crystal; symmetry; system; method; remark; result; observed
BaEr2NiO5; Immm; (100) surface, 3.7 Å film; DFT-PBEsol; -; surface energy 1.01 J/m²; -
SiGe2Sb3Te9; Cm; -; rev-vdW-DF2; -; "density of states within about 0.4 eV of the Fermi level 0.484 states/eV per atom; energy of mixing from GeSbTe3 and SiSbTe3 in the R3m structure -2.662 meV/atom"; -
Sr3Ca5LuAs6; C2/m; far pair; r2SCAN+D3(BJ)-ATM; -; interaction energy of the pair (negative for attraction) -0.048 eV; -
Sc3TlB; R-3m; carbon dopant on a boron site (C_B), sublattice concentration 1/7; HISS; -; density of states within about 0.4 eV of the Fermi level 0.534 states/eV per atom; -
HfVO4; Pmmm; (100) slab, thickness t = 7.7 Å; DFT-r2SCAN; -; net moment 0.17 μB per atom; -
α-cristobalite GeO2; P41212; (101) surface, 12.3 Å film; DFT-r2SCAN; -; calculated band gap 3.88 eV; bulk GeO2 (rutile, P42/mnm): band gap = 4.68 eV
alpha-BiSeO3Cl; -; aluminum dopant on a selenium site (Al_Se), sublattice concentration 1/4; DFT-PBEsol; doubtful; "net spin moment of the cell 0.220 μB; largest spin moment on one atom 0.043 μB"; -
Hf2Pd9Sn; P4/mmm; neutral Pd-on-Hf antisite, 24-atom cell, from the pure elements; DFT-r2SCAN; -; defect formation energy 3.49 eV; -
Mg3IrAu2; P4/mmm; (110) slab, thickness t = 11.0 Å; optB86b-vdW; -; density of states within about 0.2 eV of the Fermi level 0.416 states/eV per atom; -
fluorite-type RaF2; -; (111) slab, thickness t = 11.0 Å; HISS; -; ionization potential 9.19 eV; -
HfSTe; P3m1; two-dimensional crystal, N = 3 layers; TM; -; calculated band gap 0.00 eV; -
Sr2AuZn3; Fmmm; -; r2SCAN+D3(BJ)-ATM; -; density of states within about 0.4 eV of the Fermi level 0.588 states/eV per atom; -